| compound | case | theory | remark | result |
|---|---|---|---|---|
| amorphous gallium zinc oxide with an atomic Ga:Zn ratio of 1:2 | Zn atom (with a share of the trapped electrons; neighbours O at 1.97, 2.06 and 2.23 Å; nearest metal Ga at 2.57 Å; 3.48 Å from the defect) at an O vacancy holding one H (charge -1; as H on metal; the missing O was bonded to 1 Ga and 3 Zn; nearest metals Zn at 1.8 Å, Zn at 1.9 Å, Ga at 2.3 Å, Zn at 2.4 Å and Zn at 3.3 Å) | HSE06 on r²SCAN geometries | such values missed their lab check; a learned potential made the glass; metals trap two of the electrons, and in HSE06 such forms are almost never as stable as charge +1; includes a lasting rearrangement of the glass; the sign means little, as η is near 1 | ⁶⁷Zn quadrupole coupling constant (C_Q) 21.8 MHz; electric field gradient asymmetry parameter 0.98 |
| amorphous In-Ga-Zn-O (In:Ga:Zn = 1:4:1) | Zn atom (bonded to 4 O; 2.73 Å from the defect) at interstitial H (charge -1; as a hydroxyl; nearest metals Ga at 2.4 Å, Ga at 2.6 Å, Zn at 2.7 Å, Ga at 2.8 Å and In at 3.0 Å) | HSE06 on r²SCAN geometries | such values missed their lab check; a learned potential made the glass; it may ionize in a larger cell; metals trap two of the electrons, and in HSE06 such forms are almost never as stable as charge +1 | ⁶⁷Zn quadrupole coupling constant (C_Q) 17.2 MHz |
| amorphous indium zinc oxide with an atomic In:Zn ratio of 5:1 | Zn atom (bonded to 5 O at 2.01 to 2.35 Å), defect-free, quenched sample 4 | HSE06 on r²SCAN geometries | such values missed their lab check; a learned potential made the glass | ⁶⁷Zn quadrupole coupling constant (C_Q) 28.0 MHz |
| amorphous In-Ga-Zn-O (In:Ga:Zn = 2:1:3) | Zn atom (bonded to 4 O; 3.28 Å from the defect) at an O vacancy holding one H (charge +1; as H on metal; the missing O was bonded to 3 In and 1 Zn; nearest metals In at 2.0 Å, Zn at 2.3 Å, In at 2.4 Å, In at 2.5 Å and Zn at 2.8 Å) | LAK on r²SCAN geometries | such values missed their lab check; a learned potential made the glass; the sign means little, as η is near 1 | ⁶⁷Zn quadrupole coupling constant (C_Q) 24.3 MHz |